Task: estimate the MACE-MPA-0 (machine-learned potential) result for a (11-20)-oriented surface of AlZnScO4 [R3m, #160] (slab thickness = 4.8 Å).
Answer: surface energy 1.23 J/m^2